Simulation summary

Task: estimate the r2SCAN result for brittle cleavage along a (0001) sheet of Cu solutes occupying Ru lattice sites in Ru [P6<sub>3</sub>/mmc, no. 194] (7.9 Cu atoms/nm² (1 per 2 primitive surface cells), charge-neutral supercell, cleaved between atomic layers 2.13 Å apart) (remark: not checked against measurements; r2SCAN probably overstates the clean faces' magnetism).
Answer: ideal work of separation to form two relaxed surfaces 4.77 J/m2

Task: estimate the r2SCAN result for brittle cleavage parallel to the (111) crystallographic plane of CdS [F-43m, no. 216] (cleaved along a stepped path, lateral cell parameters 8.31 Å, 8.31 Å and 60°) (remark: not checked against measurements; may depend on the slab's thickness).
Answer: work of cleavage into two relaxed surfaces with the energetically most favourable structure found at the r2SCAN level 1.213 J/m2

Q: What does r2SCAN give for brittle cleavage parallel to the (10-10) crystallographic plane of Al<sub>3</sub>Pd<sub>2</sub> [P-3m1, no. 164] (D513 structure, cut between atomic planes 1.22 Å apart, with Al outermost on one side and Pd and Al on the other, reconstructed in a cell of 5.16 × 8.43 Å) (remark: not checked against measurements)?
A: The work of cleavage into two relaxed surfaces with the energetically most favourable structure found at the r2SCAN level is 3.06 J/m2.

Q: What does RPBE on rescaled PBEsol geometries give for cleavage through a sheet of Hf on Co sites in the (0001) plane of Co [P63/mmc] (4.78 Hf per nm² or 1 per 4 primitive cells of the plane, neutral cell, cut between atomic planes 1.98 Å apart) (remark: not checked against measurements)?
A: The ideal work of separation to form two relaxed surfaces is 3.32 J/m2.

Q: What does r2SCAN+rVV10 on r2SCAN geometries give for brittle cleavage along a (100) sheet of La solutes occupying Mo lattice sites in Mo [Im-3m, no. 229] (2.52 La atoms/nm² (1 per 4 primitive surface cells), charge-neutral supercell, cleaved between atomic layers 1.58 Å apart) (remark: not checked against measurements; r2SCAN probably overstates the clean faces' magnetism)?
A: The ideal work of separation to form two relaxed surfaces is 5.35 J/m2.

Q: What does r2SCAN give for brittle cleavage parallel to the (111) crystallographic plane of TiPt<sub>3</sub> [Pm-3m, no. 221] (L1₂ structure, cleaved between planes 2.26 Å apart, both faces terminated by mixed Pt–Ti layers) (remark: not checked against measurements)?
A: The relaxed cleavage energy (sum over both faces, 1×1 cell) is 3.67 J/m2, the unrelaxed work of separation (both surfaces combined) is 4.00 J/m2, the ideal cleavage strength (rigid separation) is 30.6 GPa, the displacement jump at peak traction is 0.5 angstrom and the unrelaxed cleavage energy per broken bond is 0.55 eV.

Q: What does r2SCAN+rVV10 on r2SCAN geometries give for cleavage on the (001) plane of SiO2 [P42/mnm] (rutile-type structure, cut between atomic planes 1.33 Å apart, with Si and O outermost on both sides) (remark: not checked against measurements; may depend on the slab's thickness)?
A: The relaxed cleavage energy (sum over both faces, 1×1 cell) is 6.38 J/m2.